{"compound": "monoclinic HfO2", "space_group": "P21/c", "system": "interstitial Pd", "method": "HSE06", "(2+/1+) CTL above the VBM [eV]": 2.92, "(2+/1+) CTL below the CBM [eV]": 2.80, "(1+/0) CTL above the VBM [eV]": 3.15, "(1+/0) CTL below the CBM [eV]": 2.56, "(0/2-) CTL above the VBM [eV]": 4.99, "(0/2-) CTL below the CBM [eV]": 0.72}
{"compound": "K2AgSb3O9", "space_group": "Pn-3, #201", "system": "Si_Sb", "method": "r²SCAN with HSE06 band edges", "remark": "further charges may be stable", "zero-phonon line for electron capture in charge state 0 [eV]": 1.32, "lattice reorganization energy λ (e⁻ capture, initial q = 0) [eV]": 0.94, "average phonon energy ⟨ħω⟩ for electron trapping at a defect of charge 0 [meV]": 56, "Huang–Rhys factor (lower bound) for electron capture in the 0 charge state": 16.8, "classical electron capture barrier ΔEb (initial charge 0) [eV]": 0.04}
{"compound": "V-Pd compound V2Pd3", "space_group": "I4/mmm, #139", "system": "(103) surface plane, Pd termination above V, Pd and V", "method": "r2SCAN", "vacuum work function [eV]": 4.36}
{"compound": "K6ZnBi5", "space_group": "Pmmn", "system": "(010) surface, ending in K over Bi", "method": "r²SCAN+rVV10", "mean in-plane tensile surface stress [N/m]": 0.1}
{"compound": "Mo-Ru compound MoRu3", "space_group": "P63/mmc, #194", "system": "(0001) surface plane, MoRu3 termination above MoRu3", "method": "r2SCAN", "Δz of surface Mo (positive away from the slab center) [angstrom]": -0.14, "Δz of surface Ru (positive away from the slab center) [angstrom]": -0.06}
{"compound": "Rb2Hg2SnTe4 (rubidium mercury tin telluride)", "space_group": "C2/m, #12", "system": "Sn_Hg", "method": "HSE06", "remark": "further charges may be stable", "(2+/0) CTL above the VBM [eV]": 0.25, "(2+/0) CTL below the CBM [eV]": 0.50}
{"compound": "Mg3ZnO4 (magnesium zinc oxide)", "space_group": "P4/mmm, #123", "system": "V_Mg, Wyckoff position 2h (0.5, 0.5, 0.25), at the chemical potential limit most favourable to the defect", "method": "r²SCAN with HSE06 band edges", "remark": "further charges may be stable", "defect formation energy with EF halfway between the VBM and CBM [eV]": 0.66}
{"compound": "diiron arsenide (Fe2As)", "space_group": "P4/nmm, #129", "system": "(101) surface plane, Fe termination above Fe and As", "method": "r2SCAN", "Δz of surface Fe (positive away from the slab center) [angstrom]": -1.94}
{"compound": "InSiTe", "space_group": "R-3m, #166", "system": "V_In", "method": "HSE06", "(0/1-) CTL above the VBM [eV]": 0.12, "(0/1-) CTL below the CBM [eV]": 0.78}
{"compound": "Ba2ZrTaO6 (barium zirconium tantalum oxide)", "space_group": "Fm-3m, #225", "system": "(111) surface plane, a half-occupied layer of Zr termination above BaO3", "method": "r2SCAN", "mean in-plane tensile surface stress [N/m]": -0.7}
{"compound": "Ca2Ge", "space_group": "Pnma", "system": "(101) surface, ending in CaGe over Ca, from the bulk band edges", "method": "r2SCAN", "electron affinity χ [eV]": 2.54}
{"compound": "Zr-Ni-Ga compound ZrNiGa", "space_group": "P-62m, #189", "system": "V_Ga⁰, gallium-rich environment", "method": "r2SCAN", "formation energy before relaxation [eV]": 3.25, "Δμ_tot [μB]": 0.0}